DFT results

compound & method & remark & static dielectric constant \\
\hline
amorphous Te0.49Se0.39Ge0.12 & DFT (r2SCAN) & a learned potential made the glass & 22.348 \\
amorphous Pb0.29Zn0.17La0.1Te0.44O1.49 & DFT (r2SCAN) & a learned potential made the glass & 18.004 \\
amorphous InSnOx (In:Sn = 72:28) & DFT (r2SCAN) & a learned potential made the glass & 15.150 \\
amorphous Ge0.36Si0.27Te0.21Se0.16 & DFT (r2SCAN) & a learned potential made the glass & 15.962 \\
amorphous Ga0.78Si0.22O1.61 & DFT (r2SCAN) & a learned potential made the glass & 9.081 \\
amorphous Se0.87Ge0.08In0.05 & DFT (r2SCAN) & a learned potential made the glass & 9.952 \\
amorphous Se0.85Sb0.15 & r²SCAN+rVV10 & a learned potential made the glass & 14.4 \\
amorphous Se0.7Ge0.21As0.09 & DFT (r2SCAN) & a learned potential made the glass & 8.172 \\
amorphous Hf0.86Ti0.14Ox & DFT (r2SCAN) & a learned potential made the glass & 21.928 \\
amorphous Hf79Y21 oxide & DFT (r2SCAN) & a learned potential made the glass & 19.398 \\
amorphous Ga59Sn41 oxide & DFT (r2SCAN) & a learned potential made the glass & 13.514 \\
amorphous Si76P24 oxide & DFT (r2SCAN) & a learned potential made the glass & 4.170 \\
amorphous Si0.67C0.25O0.08 (mass density 2.517 g cm⁻³) & DFT (r2SCAN) & a learned potential made the glass & 13.847 \\
amorphous Ta54Nb46 oxide & DFT (r2SCAN) & a learned potential made the glass & 19.479 \\
amorphous aluminum lanthanum oxynitride (Al0.52La0.48O0.734N0.51) & DFT (r2SCAN) & a learned potential made the glass & 20.082 \\
amorphous silicon magnesium oxynitride (Si0.72Mg0.28O0.842N0.585) & DFT (r2SCAN) & a learned potential made the glass & 7.788 \\
amorphous Se0.81Ge0.11S0.08 & DFT (r2SCAN) & a learned potential made the glass & 7.357 \\
amorphous hafnium aluminum oxynitride (Hf0.57Al0.43O1.506N0.186) & DFT (r2SCAN) & a learned potential made the glass & 14.879 \\
amorphous S0.42As0.39Ge0.19 & DFT (r2SCAN) & a learned potential made the glass & 9.959 \\
amorphous hafnium zirconium oxynitride (Hf0.66Zr0.34O0.819N0.787) & DFT (r2SCAN) & a learned potential made the glass & 25.876 \\
amorphous Ti0.5Nb0.3Ge0.2O2.15 & DFT (r2SCAN) & a learned potential made the glass & 20.547 \\
amorphous Si0.82Zr0.18Ox & DFT (r2SCAN) & a learned potential made the glass & 5.424 \\
amorphous silicon aluminum oxynitride (Si0.59Al0.41O0.735N0.706) & DFT (r2SCAN) & a learned potential made the glass & 7.321 \\
amorphous Si69Mg31 oxide & DFT (r2SCAN) & a learned potential made the glass & 5.502 \\